First-principles data

Formula & Space group & Case & Theory & Remark & Result \\
\hline
Ag3 N1 O3 Se1 & R3c, No. 161 & - & r²SCAN + SOC & The undoped crystal's own electrons and holes change the coefficient by 10 μV/K or more up to 10¹⁹ per cm³ at 900 K, and the second set's often at heavier doping and lower temperature too. Those values, of which some even have their sign reversed, hang on the gap, and on giving electrons and holes the same relaxation time. r2SCAN usually makes a gap too narrow. HSE06 gives these bands a gap of 1.84 eV & thermopower S (undoped, T = 600 K) -573 μV K⁻¹; thermopower S (undoped, T = 900 K) -417 μV K⁻¹ \\
lithium ethanethiolate & P21/c, No. 14 & mobile electrons & HSE06 + SOC & - & maximum PF/τ at 300 K 3.9 ×10¹⁰ W/(m K² s); maximum PF/τ at 600 K 10 ×10¹⁰ W/(m K² s); maximum PF/τ at 900 K 17 ×10¹⁰ W/(m K² s) \\
half-Heusler HfRuSb & - & - & DFT-r2SCAN & - & (1/ρ)(dρ/dT) at 300 K 0.35 % per K; electrical resistivity at 77 K 9.2 uOhm cm; 300 K resistivity of a 8 nm line along the most conductive of the three axes 65 uOhm cm; 300 K current-weighted mean free path of conduction electrons 2.3 nm; Drude relaxation time at 300 K 5.5 fs; electronic contribution to the thermal conductivity at 300 K (Wiedemann–Franz law) 14 W/mK \\
MgZnPdO4 & Imma & - & DFT-r2SCAN & - & RMS atomic displacement (Mg, a axis, 298 K) 0.069 Å; rms displacement of Mg along the b axis at 298 K 0.070 Å; rms displacement of Mg along c at 298 K 0.072 Å; RMS atomic displacement (Zn, a axis, 298 K) 0.087 Å; rms displacement of Zn along the b axis at 298 K 0.066 Å; rms displacement of Zn along c at 298 K 0.075 Å \\
double perovskite Gd2MgIrO6 & - & - & DFT-r2SCAN & - & RMS atomic displacement (Gd, a axis, 298 K) 0.072 Å; rms displacement of Gd along the b axis at 298 K 0.064 Å; rms displacement of Gd along c at 298 K 0.073 Å; RMS atomic displacement (Mg, a axis, 298 K) 0.071 Å; rms displacement of Mg along the b axis at 298 K 0.068 Å; rms displacement of Mg along c at 298 K 0.069 Å \\
BaAl2S4 & P4/nbm & at 300 K & r²SCAN+rVV10 & - & median MFP of heat-carrying phonons 18 nm; v_median of heat-carrying phonons 2.8 km s⁻¹; median lifetime of the phonons responsible for heat conduction 5.9 ps \\
strontium zirconate & Pnma, No. 62 & - & DFT-r2SCAN & - & Sr-projected mean phonon frequency 129 cm-1; Zr-projected mean phonon frequency 232 cm-1; O-projected mean phonon frequency 380 cm-1 \\
Al2 Mg2 S5 & P-3m1, No. 164 & mobile electrons & r²SCAN + SOC & - & Seebeck coefficient (1e+18 cm⁻³ doping, 900 K) -701 μV K⁻¹; Seebeck coefficient (1e+19 cm⁻³ doping, 900 K) -503 μV K⁻¹; Seebeck coefficient (1e+20 cm⁻³ doping, 900 K) -307 μV K⁻¹; Seebeck coefficient (1e+21 cm⁻³ doping, 900 K) -123 μV K⁻¹ \\
Nb1 Ta4 W1 & P4/mmm, No. 123 & - & PBEsol + SOC & - & ħω_p,a 7.7 eV; ωp (E ∥ c) 5.6 eV \\
Bi6TiO8(PO4)2 & C2 & - & DFT-r2SCAN & - & powder SHG coefficient 1.66 pm/V; largest second-harmonic generation d coefficient for all-parallel polarisations 2.70 pm/V; Miller's ratio 0.027 pm/V \\
BaMoO4 & P21/m & electrons & r²SCAN + SOC & The electrons are so heavy that they may hop rather than move in bands, which the calculation assumes & Seebeck coefficient (1e+18 cm⁻³ doping, 600 K) -858 μV K⁻¹; Seebeck coefficient (1e+19 cm⁻³ doping, 600 K) -659 μV K⁻¹; Seebeck coefficient (1e+20 cm⁻³ doping, 600 K) -461 μV K⁻¹; Seebeck coefficient (1e+21 cm⁻³ doping, 600 K) -262 μV K⁻¹ \\
ordered Hg0.5Cd0.5Te & P3m1, No. 156 & - & r²SCAN+rVV10 & - & orientation-averaged linear expansion coefficient α(300 K) 3.7 ppm/°C; average linear thermal expansion coefficient between 300 and 1000 K 3.9 ppm/°C; mean linear CTE at 300 K (full QHA) 3.9 ppm/°C; average Gruneisen parameter at 300 K 0.40; rate of pressure rise with temperature at constant volume at 300 K 0.47 MPa/K; relative volume increase due to zero-point motion 0.26 % of volume \\
In2AlCrS6 & C2/c & - & r²SCAN and PBEsol+U & - & band center of the strongest IR absorption 325 cm-1; band strength A of the most intense IR absorption 1279 km/mol; ΣI_IR 4515 km/mol; highest longitudinal-optic (LO) polar mode frequency 410 cm-1 \\
CrSi2-type tantalum digermanide & - & - & DFT-r2SCAN & - & orientation-averaged linear expansion coefficient α(300 K) 9.5 ppm/°C; average linear thermal expansion coefficient between 300 and 1000 K 9.9 ppm/°C; mean linear CTE at 300 K (full QHA) 10.0 ppm/°C; average Gruneisen parameter at 300 K 1.85; rate of pressure rise with temperature at constant volume at 300 K 4.6 MPa/K; relative volume increase due to zero-point motion 0.35 % of volume \\
bismuth oxyselenide & I4/mmm, No. 139 & mobile electrons & r²SCAN + SOC & The undoped crystal's own electrons and holes change the coefficient by 10 μV/K or more up to 10¹⁸ per cm³ at 600 K and up to 10¹⁹ at 900 K, and the second set's often at heavier doping and lower temperature too. Those values hang on the gap, and on giving electrons and holes the same relaxation time. r2SCAN usually makes a gap too narrow. HSE06 gives these bands a gap of 0.82 eV & Seebeck coefficient (1e+18 cm⁻³ doping, 300 K) -301 μV K⁻¹; Seebeck coefficient (1e+19 cm⁻³ doping, 300 K) -127 μV K⁻¹; Seebeck coefficient (1e+20 cm⁻³ doping, 300 K) -51 μV K⁻¹ \\
cubic ZnIn2S4 & Fd-3m & holes & r²SCAN + SOC & - & Seebeck coefficient (1e+18 cm⁻³ doping, 900 K) 843 μV K⁻¹; Seebeck coefficient (1e+19 cm⁻³ doping, 900 K) 645 μV K⁻¹; Seebeck coefficient (1e+20 cm⁻³ doping, 900 K) 447 μV K⁻¹; Seebeck coefficient (1e+21 cm⁻³ doping, 900 K) 248 μV K⁻¹ \\
kermesite (Sb2OS2) & P-1 & - & r²SCAN+rVV10 & - & heat of formation -0.70 eV atom⁻¹ \\
Ba1 Be1 La2 O5 & P21/c, No. 14 & - & DFT-r2SCAN & - & optical dielectric constant 4.37; ionic dielectric constant ε_ion 17.7; refractive index n 2.09; birefringence magnitude 0.034; sub-gap reflectivity R 0.124; optical polarizability 16.0 Å³ per formula unit \\
La1 Pd3 S4 & Pm-3n, No. 223 & - & DFT-r2SCAN & without LO-TO splitting & ω_max(Γ) 343 cm-1 \\
O4 Sn1 Ti1 & I-4m2, No. 119 & - & DFT-r2SCAN & - & phonon free energy Fph(50 K) 71 meV atom⁻¹; phonon free energy Fph(100 K) 70 meV atom⁻¹; phonon free energy Fph(200 K) 62 meV atom⁻¹; phonon free energy Fph(298 K) 47 meV atom⁻¹; phonon free energy Fph(600 K) -33 meV atom⁻¹; phonon free energy Fph(1000 K) -194 meV atom⁻¹ \\
Ga1 La3 & Pm-3m, No. 221 & - & DFT-r2SCAN & has imaginary modes & minimum phonon frequency (negative if imaginary) -16 cm-1; ω_max 112 cm-1 \\
Cu1 O5 S2 & C2/c, No. 15 & - & r²SCAN+rVV10 and HSE06 & - & optical dielectric constant 3.15; ionic dielectric constant ε_ion 2.74; refractive index n 1.77; birefringence magnitude 0.187; sub-gap reflectivity R 0.078; optical polarizability 10.7 Å³ per formula unit \\
half-Heusler LiGaSi & - & - & DFT-r2SCAN & signs depend on the cell's orientation & 41 component of the linear electro-optic tensor r -0.25 pm/V \\
rock-salt thulium antimonide & - & - & DFT-HSE06 & - & intrinsic carrier concentration at 300 K 4.3e+20 cm^-3; intrinsic carrier concentration at 600 K 4.4e+20 cm^-3; intrinsic carrier concentration at 900 K 4.6e+20 cm^-3 \\